| Formula | Case | Functional | Remark | Removal energy (at the easiest site found, with any ligands taken from the surface) [eV] |
|---|---|---|---|---|
| HCl/a-HfO₂ (coverage 5.0 nm⁻², clean starting surface) | removal of one surface atom as HfCl4(g), 1.20 nm² cell | RPBE//r2SCAN+rVV10 | not checked against measurements; a rebuilt layer, which a real surface needn't reach; an upper bound; one patch of a glass that a learned potential made | 1.55 |
| H-passivated Si₀.₅Ge₀.₅(100)-2×1 (1 H/dimer atom) at an added O coverage of 19.6 atoms nm⁻² | removal of one surface atom as GeH(g), 1.23 nm² cell | HSE06//r2SCAN+rVV10 | not checked against measurements; a rebuilt layer, which a real surface needn't reach; an upper bound; one random arrangement of the alloy | 2.13 |
| Cl-covered Cu(110) at a coverage of 11.2 Cl atoms/nm², starting from the clean surface | removal of one surface atom as Cu(g), 0.72 nm² cell | rev-vdW-DF2//r2SCAN+rVV10 | not checked against measurements; a rebuilt layer, which a real surface needn't reach; an upper bound | 3.84 |
| initially clean diamond(100)-(2×1) with symmetric dimers after adsorption of 11.9 H atoms per nm² | removal of one surface atom as CH4(g), 1.01 nm² cell | HSE06//r2SCAN+rVV10 | not checked against measurements; an upper bound; r2SCAN+rVV10's magnetism here may be an artefact | 9.15 |
| InP (110) surface, bare before adsorption, with 12.2 × 10¹⁴ H atoms/cm² adsorbed | removal of one surface atom as InH2(g), 1.47 nm² cell | RPBE//r2SCAN+rVV10 | not checked against measurements; a rebuilt layer, which a real surface needn't reach; an upper bound | 2.88 |
| H-covered Si(100) at 6.8 H atoms/nm², starting from the clean p(2×2) buckled-dimer surface | removal of one surface atom as SiH2(g), 1.18 nm² cell | rev-vdW-DF2//r2SCAN+rVV10 | not checked against measurements; an upper bound | 6.06 |
| initially bare Ru(0001), after adsorbing 4.0 S per nm² | removal of one surface atom as Ru(g), 0.76 nm² cell | r2SCAN+rVV10 | not checked against measurements; an upper bound | 8.86 |
| β-Si3N4(0001) with 6.0 NH2 and 6.0 NH per nm², after adsorbing 5.3 HCl per nm² | removal of one surface atom as NH3(g), 1.50 nm² cell | rev-vdW-DF2//r2SCAN+rVV10 | not checked against measurements; an upper bound | 1.04 |